| Formula | Symmetry | Functional | L* (CIELAB colour) | Redness (a*) | Yellowness (b*) | Chroma C* |
|---|---|---|---|---|---|---|
| Ca2LaNi4Ga2 | C2/m | r2SCAN | 79 | 0.00 | 1 | 1 |
| Bi₆AuAg | R3̄ | r²SCAN+rVV10 | 89 | 0.00 | 1 | 1 |
| PrMgNi4 | F-43m | r2SCAN | 80 | 3 | 9 | 9 |
| Zr₃Ge₂ | P4/mbm | r2SCAN | 75 | -1 | 4 | 4 |
| SnZn₂Ag₈ | P2/m | r2SCAN | 89 | -1 | 7 | 7 |
| Pd₂Mg | C2/m | r2SCAN | 82 | 0.00 | 4 | 4 |
| PdRh₂Fe | R3̄m | r2SCAN | 87 | 2 | 2 | 2 |
| NbZrN₂ | Pbcm | r2SCAN | 68 | -2 | -3 | 4 |
| SnGa₂Au₅La | P4/mmm | r2SCAN | 79 | 0.00 | 0.00 | 0.00 |
| InAg₇Sr₂ | P4̄m2 | r2SCAN | 89 | 1 | 2 | 2 |
| TaZrLaN₃ | P2₁/m | r2SCAN | 65 | 1 | -1 | 1 |
| La2YNi4Ga2 | C2/m | r2SCAN | 79 | 0.00 | 3 | 3 |